Task: estimate the r²SCAN+U result for a random solid solution of BaCo₀.₂₅Mg₀.₇₅F₄ (space group #36).
Answer: mean abs. μ_spin in Co spheres 2.62 Bohr magnetons